DFT results

HSEsol predicts that TaSiTe (P4/nmm, No. 129) has a DOS within ~0.4 eV of E_F of 0.354 states/eV per atom.
OFR2 predicts that Lu2ScInO (P4/mmm, No. 123) (using the Y2ScInO cell parameters) has a DOS within ~0.2 eV of E_F of 0.781 states/eV per atom.
SOGGA gives KAgCaSeS (P-1, No. 2) a harmonic mean of the directional hole effective masses of 1.943 m₀.
r2SCAN predicts that BeAl2SiAs4 (I-42m, No. 121) has a harmonic mean of the directional hole effective masses of 0.269 m₀.
r²SCAN+D4 predicts that Ca6Mg2O (Fm-3m, No. 225) has a computed band gap of 0.00 eV.
vdW-DF3-opt1 gives Ca3LaFe4C4 (I4mm, No. 107) a computed band gap of 0.00 eV.
PBEsol gives ZrIr2 (Cmmm) an E_f of -0.79 eV/atom.
HSE06 gives Sr5CaMg2Ag4 (I4/mmm, No. 139) (using the BaSr5Mg2Ag4 cell parameters) a computed band gap of 0.00 eV.